Formula  Symmetry  Theory  Calculated band gap E_g [eV]
Gd3Y13O24  C2  DFT-HSE06  5.50
K3Pb2NbS6  C2/m  DFT-HSE06  1.34
Cs3TlMn2Br8  P-3m1  DFT-HSE06  4.47
ZnBeTe2  Pmn21  DFT-HSE06  2.57
KYP2S6  P-1  DFT-HSE06  3.54
CsKMn2Cl6  C2/c  r2SCAN+U+rVV10  4.79
Sr2Zn3In4Al  P-4m2  DFT-r2SCAN  0.00
CsKPbCl4  I4mm  DFT-HSE06  3.46
NaTcCl4  P-1  DFT-HSE06  2.94
BaGaSbO5  C2/c  DFT-HSE06  3.72
NaAlP  C2/m  DFT-HSE06  0.97
KPbBrF2  Cmcm  DFT-r2SCAN  4.61